DFT results

Within ωB97M-V/C-PCM//B3LYP-D4, Ge-Si bond breaking by acid hydrolysis (H$_{3}$O⁺, aqueous) in the Ge(SiH$_{3}$)$_{2}$(OH)-SiH$_{3}$ cluster model of SiGe (3 further explicit waters, etchant at 1 mol/L, direct path with no adduct) (remark: this method missed its lab check; probably too high, as the hydronium must stay beside the bond) is found to have a Gibbs energy of the reactant complex relative to the separated reactants (25 °C) of 17.5 kJ/mol, a Gibbs energy of the transition state relative to the separated reactants (Ge-O forms, Ge-Si breaks and H transfer, 25 °C) of 188.6 kJ/mol and a Gibbs energy of the product complex relative to the separated reactants (25 °C) of 14.8 kJ/mol.
the gas-phase dissociative electron attachment e⁻ + CoEt(CO)4 → Co(CO)4 + C2H5⁻ was studied in ωB97M-V//ωB97X-D3(BJ) (remark: not checked against measurements; the double hybrid and the other functionals disagree), where its thermochemical threshold energy at 0 K equals 1.71 eV.
Within rev-vdW-DF2, the band of the C-O stretch of O bonded to C and Ru (the lower in wavenumber of 2 such; one mode per cell) at the reacting site after the step W(CO)6 → W(CO)5* + CO* on bare Ru(0001) (1.0 nm² cell) (remark: the product may have lower forms) is found to have a mean length of the stretching bonds of 1.237 Å.
La on Zr's site in ZrSiO4 in I41/amd (charge 0, spin 1/2, about C1 symmetry, nucleus: O with 1 Si at 1.64 Å and 2 Zr at 2.14 to 2.28 Å, 2.72 Å from the atom with the most spin) was studied in HSE06 hybrid DFT (remark: the defect's images may have set the spin's place), where its net p spin on the atom (in its PAW sphere) equals 0.010 electrons.
Within HSE06 (relaxed in HSE06), Cl_O in amorphous In-Zn oxide (In:Zn = 5:1) (mean over sites, Fermi level at the conduction band minimum, against ½Cl2 and ½O2) (remark: a learned potential made the glass; not checked against measurements; some sites trap no further electrons) is found to have a formation energy (charge +1) of 0.76 eV.
Within r2SCAN meta-GGA, a Zn atom (bonded to 4 O; 3.91 Å from the defect) at an O vacancy (charge +2; the missing O was bonded to 1 In and 3 Zn; nearest metals Zn at 2.5 Å, In at 2.8 Å, Zn at 2.9 Å, Zn at 3.0 Å and Zn at 3.1 Å) in amorphous indium-zinc oxide (1:2 In:Zn) (remark: such values missed their lab check; a learned potential made the glass) is found to have a quadrupole coupling C_Q of ⁶⁷Zn of 25.9 MHz and a field-gradient asymmetry η of 0.89.
Within PBEsol with a finer k-mesh on r²SCAN+rVV10 geometries, a short-circuited SrIrO$_{3}$(001)/wurtzite GaN(0001)/SrIrO$_{3}$(001) capacitor with IrO$_{2}$-terminated electrodes (8 cation planes thick, cubic perovskite SrIrO3 strained to fit the film, single domain) (remark: the same calculation in r2SCAN+rVV10 missed its lab check; an electrode reconstructed; an interface reacted; sensitive to spin; includes any change in the interface's bonding) is found to have a change in the electron barrier on polarization switching (pointing away from the electrode minus toward it) of 0.17 eV.
the reactant complex of the gas-phase ligand exchange Pt(CH3)3Cp + AlCl3 → Pt(CH3)2CpCl + Al(CH3)Cl2 (singlet) was studied in ωB97X-D3(BJ), where its Pt-C distance (bond that the reaction breaks) equals 2.03 Å, its Pt-C Mayer bond order (bond that the reaction breaks) equals 0.98, its Al-Cl distance (bond that the reaction breaks) equals 2.19 Å, its Al-Cl Mayer bond order (bond that the reaction breaks) equals 0.92, its Pt-Cl distance (bond that the reaction forms) equals 2.53 Å and its Pt-Cl Mayer bond order (bond that the reaction forms) equals 0.28.
Within PBEsol on r²SCAN geometries, an La atom inserted into amorphous W$_{50}$Si$_{20}$N$_{30}$ (relaxed from the largest voids, mean over sites) (remark: not checked against measurements; a learned potential made the glass) is found to have a solution energy (against bulk La) of -1.56 eV.
hexagonal MoS$_{2}$ (2H, P63/mmc) with 12.5% Ti occupancy of the Mo site (2.3×10²¹ Ti atoms/cm³) (bulk layered crystal, periodic array of neutral dopants, at the undoped r2SCAN+rVV10 lattice, no spin-orbit coupling) was studied in r²SCAN on r²SCAN+rVV10 geometries (remark: not checked against measurements), where its Fermi level below the valence band edge (undoped host with as many holes in jellium) equals 0.872 eV.
$\mathrm{Ti_{Zn}}$ in MgSe$_{8}$Zn$_{7}$ in No. 216 (an ordered alloy, on the 4b site with 4 Se neighbours at a mean 2.47 Å) was studied in HSE06 hybrid DFT, where its distance from the Ti atom to its nearest neighbour, Se (charge +2) equals 2.41 Å, its displacement of the Ti atom from the lattice site (charge +2) equals 0.03 Å, its distance from the Ti atom to its nearest neighbour, Se (charge +1) equals 2.50 Å, its displacement of the Ti atom from the lattice site (charge +1) equals 0.03 Å, its distance from the Ti atom to its nearest neighbour, Se (charge 0) equals 2.57 Å and its displacement of the Ti atom from the lattice site (charge 0) equals 0.01 Å.
Within GGA-PBEsol, diffusion of the Si self-interstitial along the coincidence interface of tetragonal MoSi2(110) with Si-terminated 3C-SiC(111) (matched at 4:9 surface cells, rotated by 0.1°, SiC strained by -2% and -2.3%) (remark: the same calculation in r2SCAN missed its lab check; an idealized interface) is found to have a migration barrier in the easiest direction minus the bulk's, plus the segregation energy of -2.15 eV.
A C atom (bonded to 3 C, and to W of the surface) of intact adsorbed Pt(MeCp)Me3 on clean (110) surface of tungsten (coverage 0.88 per nm²) was studied in r²SCAN ΔSCF on r²SCAN+rVV10 geometries (remark: not checked against measurements; partly dissociated, with a bond stretched by over 18%; at best metastable, as a reacted form is lower), where its core-level C 1s binding-energy shift (relative to C bonded to 3 C and Pt in gaseous Pt(MeCp)Me3, after adding the adsorbate-free surface's work function) equals -1.01 eV, its initial-state part of the C 1s shift (relative to C bonded to 3 C and Pt in gaseous Pt(MeCp)Me3, after adding the adsorbate-free surface's work function) equals 1.53 eV and its final-state (screening) part of the C 1s shift (relative to C bonded to 3 C and Pt in gaseous Pt(MeCp)Me3, after adding the adsorbate-free surface's work function) equals -2.54 eV.
Within r²SCAN with semicore states, an O atom (bonded to 1 In and 1 Ga at 1.81 to 2.08 Å) in a-InGaZnO (In:Ga:Zn = 2:1:1) (defect-free, quenched sample 8) (remark: such values missed their lab check; a learned potential made the glass; the sign means little, as η is near 1) is found to have a quadrupole coupling C_Q of ¹⁷O of 4.16 MHz.
the reaction Rh(EtCp)(chd)* → Rh(cyclo[CH2CHCHCHCHCH])(EtCp)* + H* on Rh(111) precovered with 7.6 O per nm² (1.57 nm² cell, chd: 1,3-cyclohexadiene) was studied in harmonic transition-state theory on r²SCAN+rVV10//rev-vdW-DF2 (remark: the same calculation in rev-vdW-DF2 missed its lab check on clean surfaces' barriers; the layer has a lower arrangement that the search missed; counts from the reactant's rearranged layer; the top may be too high, as its layer is in a higher form than the reactant's; the search may have missed a lower arrangement of the layer; any barrier to entering the layer is left out; the slab's lower magnetic state isn't used; may be too fast, as any rise to the separated fragments isn't counted), where its log10 of the reaction probability per collision from the gas (300 °C, if the layer doesn't block it) equals 0.0.
The band of the O-H stretch of weakly hydrogen-bonded OH bonded to Hf and Si (one mode per cell) at the reacting site after the step O-HfCl3* + H → O-HfCl2* + HCl (earlier: HfCl4 binds at O-H and loses Cl as HCl) on α-cristobalite SiO2(101) with 4.9 single silanols per nm² (1.6 nm² cell) was studied in rev-vdW-DF2 (remark: not checked against measurements; the product may have lower forms), where its infrared intensity (per cell, field normal to the surface) equals 0.8 km/mol.
Ga on Hf's site next to Ga on Hf's site in HfZrO4 in Pc (polar orthorhombic phase, Hf and Zr in alternate (001) planes, charge -1, spin 1/2, about C1 symmetry, nucleus: Zr with 7 O at 2.03 to 2.29 Å, 2.19 Å from the atom with the most spin) was studied in PBEsol on HSE06 geometries (remark: this charge is never the stable one; the isotropic part lacks core polarization), where its axial ⁹¹Zr hyperfine coupling b (A∥ = a + 2b) equals -0.53 MHz.
Within r²SCAN+rVV10, BaZrO$_{3}$ perovskite with 1 Ba on Zr sites and 1 oxygen vacancy per 8 f.u. (lowest arrangement found, stress-free, space group P1) (remark: not checked against measurements) is found to have a mean bond length of Ba of 2.859 Å, a shortest bond of Ba of 2.398 Å, an effective coordination number of Ba of 9.5, a largest displacement of Ba from its ideal site of 0.76 Å, a mean bond length of Zr of 2.094 Å and a shortest bond of Zr of 1.875 Å.
The reaction Ga(OH)* + F* + H2O(g) → Ga(OH)2* + HF(g) at a top Ga atom (originally bonded to 5 F) on GaF3(01-12) at its fivefold site (2.01 nm² cell) was studied in rev-vdW-DF2//r²SCAN+rVV10 (remark: not checked against measurements), where its reaction energy of the ligand's uptake equals -0.06 eV.
Within HSE06 hybrid DFT, an O vacancy near the o-Hf$_{0.5}$Zr$_{0.5}$O$_{2}$(100)/a-Al$_{2}$O$_{3}$ interface (5.9 Å into the orthorhombic Hf0.5Zr0.5O2 from interface 1, total charge 0, reaction: among the atoms of the O vacancy + H2, a step that breaks Zr-H and Hf-H and forms Hf-H) (remark: one path at one site in one model; the start was held apart, and is no minimum; not checked against measurements) is found to have a reaction energy (final less initial state) of -0.83 eV.
The etch step *GaBr + Br2(g) → *GaBr-Br + Br (on 1 As), where Br is shared with Ga (Br2 splitting its Br-Br bond; once the site has reacted with 1 Br2) on unpassivated GaAs(110) surface (1.35 nm² cell) was studied in r²SCAN+rVV10 (remark: the molecule first splits at other atoms; the saddle covers only a later part of the step; so low a frequency is only rough), where its lower bound on the transition state's imaginary frequency equals 85 cm-1.
Within r²SCAN+rVV10, a surface Al atom (bonded to F and 4 O, and to C of the adsorbate; 1.7 Å below the adsorbate-free surface's top heavy atom) beside intact adsorbed Pt(MeCp)Me3 on amorphous Al$_{2}$O$_{3}$ bearing 7.2 fluorine atoms per square nanometer (coverage 0.90 per nm²) (remark: one small patch, and a learned potential made the glass; the surface is metastable, as it has a lower form) is found to have a bond length Al-F of 1.82 Å, a shortest bond length Al-O of 1.83 Å, a longest bond length Al-O of 2.15 Å and a bond length Al-C (to the adsorbate) of 2.29 Å.
Ge on Si's site next to Si on C's site in 4H-SiC in P63mc (on the hexagonal site of Si and the quasi-cubic site of C, net spin 1 μB at charge +1 and 0 μB at charge 0) was studied in HISS (remark: the same atoms are lower as another defect; this method missed its lab check), where its transition level above valence band (+1/0) equals 0.44 eV and its transition level below conduction band (+1/0) equals 3.24 eV.
Within r²SCAN+rVV10, the reaction O-InMe2* + O3 → O-InMe(CH2-OOOH)* (oxidant's insertion; following O-H* + InMe3 → O-InMe2* + CH4; the grafted In is bonded to one O and one OH of the surface) on hydroxylated bixbyite In2O3(111), with 3.4 bridging OH per nm² (1.78 nm² cell) (remark: not checked against measurements) is found to have an adsorption energy before reaction (negative if bound) of -0.86 eV, a reaction energy (from the separated reactants to the product) of -2.41 eV and a reaction energy (from the separated reactants to the product, at the best site found) of -2.58 eV.